Crystal; System; Method; Remark; Result
CuAu-I ordered In0.5Ga0.5As; tantalum-for-gallium substitution, N↑ − N↓ equivalent to 0 μB at q = +2 and 1 μB at q = +1; DD-r2SCAN; such values missed their lab check; 0 K emission peak width (FWHM) for capture of a CBM electron by the +2 charge state 0.12 eV
β-Si3N4; complex of a vacancy on the nitrogen sublattice and a titanium-for-silicon substitution, N sublattice position coordinated by 3 Si atoms, mean separation 1.74 Å, total spin magnetization 1 μB (charge state -2), 2 μB (charge state -3); HISS; "the spin is unsure; such values missed their lab check"; 0 K emission peak width (FWHM) for capture of a VBM hole by the -3 charge state 0.55 eV